the reaction AlH3(N(CH3)3)* → AlH2(N(CH3)3)* + H* on Ir(111) precovered with 11.6 F per nm² (simulation cell of 1.03 nm² in the surface plane) was studied in RPBE//rev-vdW-DF2 (remark: the saddle has no imaginary mode on a rigid slab; the clean surface's value is doubtful), where its transition-state energy relative to that on the clean surface, both referenced to the gas phase equals -1.81 eV.
Within optB88-vdW//rev-vdW-DF2, the ALD surface step MoO₂F₂* + B* → MoO₂F* + BF* on Mo(110) with 23.2 nm⁻² of preadsorbed B (simulation cell of 1.12 nm² in the surface plane) (remark: the same calculation in rev-vdW-DF2 missed its lab check on clean surfaces' barriers; it binds differently on the clean surface) is found to have a transition-state energy relative to that on the clean surface, both referenced to the gas phase of 2.89 eV.
*Ni(CO)₄ → *Ni(CO)₃ + *CO on NiAl(110) (Al/Ni-terminated, Ni precoverage 22.4 nm⁻²) (simulation cell of 0.94 nm² in the surface plane) was studied in rev-vdW-DF2 (remark: this method missed its lab check on clean surfaces' barriers; it binds differently on the clean surface), where its transition-state energy relative to that on the clean surface, both referenced to the gas phase equals -2.05 eV.
the dissociation of adsorbed C₂H₂ into 2 adsorbed CH on Rh(111) with 6.0 preadsorbed CO per nm² (simulation cell of 1.01 nm² in the surface plane) was studied in RPBE//rev-vdW-DF2 (remark: the clean surface's value is doubtful), where its transition-state energy relative to that on the clean surface, both referenced to the gas phase equals 0.14 eV.
Within RPBE//rev-vdW-DF2, SiH₃Cl(ads) → SiH₂Cl(ads) + H(ads) on MoSi₂(112) (tetragonal, Si termination, F precoverage 14.5 nm⁻²) (simulation cell of 1.24 nm² in the surface plane) (remark: the layer has a lower arrangement that the search missed; the surface itself rearranges; the layer rearranges into a higher form than its reference, and a lower one may exist; may include a further rebuilding of the surface; it binds differently on the clean surface) is found to have a transition-state energy relative to that on the clean surface, both referenced to the gas phase of 1.66 eV.
Within rev-vdW-DF2, the reaction CO* → C* + O* on Al-terminated θ-CuAl2(001) precovered with 10.9 O per nm² (simulation cell of 1.46 nm² in the surface plane) (remark: this method missed its lab check on clean surfaces' barriers; the layer has a lower arrangement that the search missed; the saddle has no imaginary mode on a rigid slab; the surface itself rearranges; the layer rearranges into a higher form than its reference, and a lower one may exist; may include a further rebuilding of the surface; the saddle is mainly another motion than the bond's breaking) is found to have a transition-state energy relative to that on the clean surface, both referenced to the gas phase of -0.18 eV.
Within rev-vdW-DF2, the reaction Ru(acac)2(CO)2* → Ru(CH3C(O)CHC(CH2)O)(acac)(CO)2* + H* on Ru(0001) precovered with 15.7 Si per nm² (1.59 nm² cell, acac: acetylacetonate) (remark: this method missed its lab check on clean surfaces' barriers; the search may have missed a lower arrangement of the layer; the barrier may be too low, as DFT didn't follow the whole path; it binds differently on the clean surface; the clean surface's cell may differ in width) is found to have a transition-state energy relative to that on the clean surface, both referenced to the gas phase of 2.59 eV.
Within rev-vdW-DF2, the reaction Ni(CO)4* → Ni(CO)3* + CO* on Ni/Si-terminated NiSi(111) precovered with 2.6 H per nm² (simulation cell of 1.16 nm² in the surface plane) (remark: this method missed its lab check on clean surfaces' barriers; only an estimate, as no saddle converged; the clean surface's value is doubtful) is found to have a transition-state energy relative to that on the clean surface, both referenced to the gas phase of 0.11 eV.